fluorite-type SrF2, valence-band holes by r²SCAN with spin–orbit coupling => peak thermoelectric power factor per relaxation time at 300 K 57 ×10¹⁰ W/(m K² s), peak thermoelectric power factor per relaxation time at 600 K 69 ×10¹⁰ W/(m K² s), peak thermoelectric power factor per relaxation time at 900 K 70 ×10¹⁰ W/(m K² s)
CdAg2O4 (I4_1/amd), valence-band holes by HSE06 with spin–orbit coupling => peak thermoelectric power factor per relaxation time at 300 K 30 ×10¹⁰ W/(m K² s), peak thermoelectric power factor per relaxation time at 600 K 55 ×10¹⁰ W/(m K² s), peak thermoelectric power factor per relaxation time at 900 K 66 ×10¹⁰ W/(m K² s)
SnCa2O4 (Cmce), valence-band holes by r²SCAN with spin–orbit coupling => peak thermoelectric power factor per relaxation time at 300 K 25 ×10¹⁰ W/(m K² s), peak thermoelectric power factor per relaxation time at 600 K 34 ×10¹⁰ W/(m K² s), peak thermoelectric power factor per relaxation time at 900 K 36 ×10¹⁰ W/(m K² s)
SrCuSb (P63/mmc), electrons by r²SCAN with spin–orbit coupling (remark: The undoped crystal's own electrons and holes change the coefficient by 10 μV/K or more up to 10²⁰ per cm³ at 300 K, up to 10²⁰ at 600 K and up to 10²¹ at 900 K, and the second set's often at heavier doping and lower temperature too. Those values, of which some even have their sign reversed, hang on the overlap, and on giving electrons and holes the same relaxation time. r2SCAN can close a real gap. HSE06 gives these bands a gap of 0.23 eV) => peak thermoelectric power factor per relaxation time at 300 K 26 ×10¹⁰ W/(m K² s), peak thermoelectric power factor per relaxation time at 600 K 71 ×10¹⁰ W/(m K² s), peak thermoelectric power factor per relaxation time at 900 K 99 ×10¹⁰ W/(m K² s)